Simulation summary

Crystal	Symmetry	System	experiment	Theory	Remark	Result
NbTiV2Si4	Pmmm	-	-	DFT-PBE	-	density of electronic states g(E) within roughly 0.2 eV on either side of the Fermi level 0.669 states/eV per atom
titanium monoantimonide	P63/mmc	-	-	DFT-PBEsol	-	density of electronic states g(E) within roughly 0.2 eV on either side of the Fermi level 0.675 states/eV per atom
Pt	Fm-3m	-	shear modulus 60.9 GPa (fcc, 298 K, annealed), Young's modulus 168 GPa (293 K), C11 346.7 GPa (fcc, 298 K), C12 250.7 GPa (fcc, 298 K)	DFT-r2SCAN	-	density of electronic states g(E) within roughly 0.2 eV on either side of the Fermi level 1.760 states/eV per atom; average vF 4.317 10⁵ m/s; isotropic shear modulus μ (Hill approximation) 53.56 GPa; Hill-averaged Young's modulus 150.8 GPa; C11 331.5 GPa; C12 242.6 GPa
FeCoPtNi	Pmmm	-1% biaxial strain in the (001) plane	-	DFT-PBE	-	density of electronic states g(E) within roughly 0.2 eV on either side of the Fermi level 0.680 states/eV per atom; electron spin polarization in an energy window around EF -45.38 %; maximum local spin moment 2.893 Bohr magnetons; strain energy 2.580 meV atom⁻¹; direction-averaged in-plane stress σip (positive for tension) -3.269 GPa
SrZn2Ge2	I4/mmm	-	-	r²SCAN+rVV10	-	density of electronic states g(E) within roughly 0.2 eV on either side of the Fermi level 0.181 states/eV per atom
GaB3N2P2	Cm	-	-	r²SCAN+rVV10	-	density of electronic states g(E) within roughly 0.2 eV on either side of the Fermi level 0.148 states/eV per atom
HfVSiO6	P3m1	at 10 GPa	-	DFT (LDA)	-	density of electronic states g(E) within roughly 0.2 eV on either side of the Fermi level 0.545 states/eV per atom; electron spin polarization in an energy window around EF 100 %; maximum local spin moment 0.989 Bohr magnetons
Ga3AsSb2	P3m1	under uniaxial strain of +1.2% in the [1-100] direction	-	DFT-PBE	-	density of electronic states g(E) within roughly 0.2 eV on either side of the Fermi level 0.030 states/eV per atom
LaIrGe3	I4mm	biaxially strained by +2% in the (001) plane	-	WC	-	density of electronic states g(E) within roughly 0.2 eV on either side of the Fermi level 0.344 states/eV per atom
AgCuAu2Sn2	Immm	+2% (010) biaxial strain, out-of-plane dimension fixed	-	DFT-PBE	-	density of electronic states g(E) within roughly 0.2 eV on either side of the Fermi level 0.381 states/eV per atom; direction-averaged in-plane stress σip (positive for tension) 3.192 GPa
GaAlNP	Pmm2	-	-	DFT-PBEsol	doubtful	density of electronic states g(E) within roughly 0.2 eV on either side of the Fermi level 0.049 states/eV per atom
Fe2Ni3	I4/mmm	-	-	WC	-	density of electronic states g(E) within roughly 0.2 eV on either side of the Fermi level 0.741 states/eV per atom; electron spin polarization in an energy window around EF -48.31 %; maximum local spin moment 2.636 Bohr magnetons
Ta2Nb2CN3	C2/m	-	-	DFT-PBE	-	density of electronic states g(E) within roughly 0.2 eV on either side of the Fermi level 0.308 states/eV per atom
ordered Ga0.5In0.5As	P4/mmm	-	-	PW91	-	density of electronic states g(E) within roughly 0.2 eV on either side of the Fermi level 0.372 states/eV per atom; average vF 9.095 10⁵ m/s
Ru2N	I41/amd	-	-	DFT-PBEsol	-	density of electronic states g(E) within roughly 0.2 eV on either side of the Fermi level 1.217 states/eV per atom
VMoN2	Pmm2	-	-	LDA (VWN)	-	density of electronic states g(E) within roughly 0.2 eV on either side of the Fermi level 0.472 states/eV per atom; average vF 3.918 10⁵ m/s